r2SCAN+D3(BJ) gives P substituting for Se (site 3 of 3) in Hf3Sn2S7Se3 in P3m1 (1 in 9) a lattice constant a of 3.675 Å, a c-axis length of 30.17 Å, a ⟨d⟩ from the doped site to its 3 NNs of 2.591 Å and an atomic volume change ΔΩ/Ω0 of -0.445 %.
DFT (r2SCAN) gives the (110) surface of ZrAlMoN3 in I4mm (4.3 Å film) an E_vac − EF of 2.94 eV.